{"formula": "NbPd3Zn2", "sg": "P4/mmm", "case": "(110) surface, 4.0 Å film", "xc": "r²SCAN+rVV10", "work function Φ [eV]": 4.50}
{"formula": "Sc3Cu4Si2", "sg": "P-62m", "case": "(10-10) surface, 11.0 Å film", "xc": "vdW-DF2", "work function Φ [eV]": 3.88}
{"formula": "NbPt2", "case": "film with its surfaces parallel to the (110) planes, about 10 Å thick, with Ta for the outermost Nb", "xc": "DFT (PBEsol)", "work function Φ [eV]": 4.99}
{"formula": "Ge2HfSc2(100)", "sg": "P4/mbm, No. 127", "case": "3.6 Å film", "xc": "hybrid DFT (HSE06)", "work function Φ [eV]": 3.55}
{"formula": "Pt4Rh5(001)", "sg": "I4/mmm, No. 139", "case": "3.8 Å film", "xc": "DFT (PBEsol)", "work function Φ [eV]": 5.58}
{"formula": "Mn4AlC2As", "sg": "P-6m2", "case": "(11-20) surface, 7.3 Å film", "xc": "HISS", "remark": "doubtful", "work function Φ [eV]": 4.37}
{"formula": "HfNbTa(11-20)", "sg": "P3m1, No. 156", "case": "7.0 Å film", "xc": "DFT (PBEsol)", "work function Φ [eV]": 4.72}
{"formula": "MgSc3Zn", "case": "film with its surfaces parallel to the (010) planes, about 10 Å thick ({001} on the underlying tetragonal axes)", "xc": "MVS", "work function Φ [eV]": 3.45}
{"formula": "Fe5PtPd3Ni", "sg": "P4mm", "case": "(110) surface, 5.6 Å film", "xc": "HSE03", "work function Φ [eV]": 4.47}
{"formula": "PdTe5(100)", "sg": "P2/m, No. 10", "case": "20.3 Å film", "xc": "DFT-LDA", "work function Φ [eV]": 5.02}
{"formula": "Ag6Al", "sg": "I4/mmm", "case": "(001) surface, 13.5 Å film", "xc": "DFT (r2SCAN)", "work function Φ [eV]": 4.09}
{"formula": "In2SSeTe", "case": "nanosheet", "xc": "DFT (r2SCAN)", "remark": "doubtful", "work function Φ [eV]": 5.28}
{"formula": "Hf2Ru", "sg": "P4/mmm", "case": "(110) surface, 9.1 Å film", "xc": "HSEsol", "work function Φ [eV]": 4.22}
{"formula": "AgMg4Sc3(110)", "sg": "P4/mmm, No. 123", "case": "7.4 Å film", "xc": "DFT-LDA", "work function Φ [eV]": 3.25}
{"formula": "AuBi6Pd3Sb2(0001)", "sg": "R-3, No. 148", "case": "7.9 Å film", "xc": "r²SCAN+SOC", "remark": "doubtful: the cells may differ in a second way, such as a distortion that only some of them made, so their differences needn't come from the stated change", "work function Φ [eV]": 4.07}
{"formula": "Ca2Sr5(001)", "sg": "C2/c, No. 15", "case": "10.6 Å film", "xc": "DFT (PBEsol)", "work function Φ [eV]": 2.58}
{"formula": "holmium dodecaboride (HoB12)", "sg": "Fm-3m, No. 225", "case": "(001)-oriented surface, 3.7 Å film", "xc": "DFT (r2SCAN)", "remark": "doubtful", "work function Φ [eV]": 5.95, "measured": "HoB12 (phase not stated): work function 4.43 eV (compact sample, effective value at 1900 K, thermionic emission)"}
{"formula": "CoFeMn2", "case": "film with its surfaces parallel to the (11-20) planes, about 7 Å thick, with Ti for the outermost Mn", "xc": "DFT (r2SCAN)", "remark": "doubtful", "work function Φ [eV]": 3.56}
{"formula": "Mg4ScZn5(101)", "sg": "P4/mmm, No. 123", "case": "12.8 Å film", "xc": "DFT-LDA", "work function Φ [eV]": 3.94}
{"formula": "RhTi2W(110)", "sg": "P4/mmm, No. 123", "case": "6.6 Å film", "xc": "DFT (r2SCAN)", "work function Φ [eV]": 4.53}
{"formula": "CoGa2Ru(110)", "sg": "Fm-3m, No. 225", "case": "10.3 Å film", "xc": "DFT (PBEsol)", "work function Φ [eV]": 4.87}
{"formula": "CoNi2Al4", "sg": "R-3m", "case": "(0001) surface, 6.5 Å film", "xc": "DFT (PBEsol)", "work function Φ [eV]": 4.50}
{"formula": "Cu8Sn(001)", "sg": "I4/mmm, No. 139", "case": "3.7 Å film", "xc": "WC", "remark": "doubtful", "work function Φ [eV]": 4.38}
{"formula": "CuMg2(010)", "sg": "Fddd, No. 70", "case": "6.7 Å film", "xc": "DFT (PBEsol)", "work function Φ [eV]": 3.75}
{"formula": "ordered Ta0.8Nb0.2C(001)", "sg": "I4/m, No. 87", "case": "8.9 Å film", "xc": "DFT (r2SCAN)", "work function Φ [eV]": 3.44}
{"formula": "CoHf2Sn(010)", "sg": "P21/m, No. 11", "case": "5.4 Å film", "xc": "HSEsol+SOC", "work function Φ [eV]": 4.16}
{"formula": "Pt3S2Se2Te2", "sg": "C2/m", "case": "(110) surface, 11.0 Å film", "xc": "DFT (r2SCAN)", "work function Φ [eV]": 5.34}
{"formula": "Sc5Al3", "sg": "P4/mmm", "case": "(110) surface, 11.0 Å film", "xc": "hybrid DFT (HSE06)", "work function Φ [eV]": 3.33}
{"formula": "Au3Co2Hf3(10-10)", "sg": "P-62m, No. 189", "case": "18.0 Å film", "xc": "DFT (r2SCAN)", "work function Φ [eV]": 3.95}
{"formula": "Au2MgMn", "case": "film with its surfaces parallel to the (110) planes, about 9 Å thick, with Zn for the outermost Mg", "xc": "DFT (r2SCAN)", "work function Φ [eV]": 4.53}
{"formula": "BiPSc2(11-20)", "sg": "P63/mmc, No. 194", "case": "9.4 Å film", "xc": "DFT (r2SCAN)", "work function Φ [eV]": 4.16}
{"formula": "Ca3In2Mg2", "case": "film with its surfaces parallel to the (001) planes, about 10 Å thick (on the ordered crystal's own axes)", "xc": "DFT-LDA", "work function Φ [eV]": 1.82}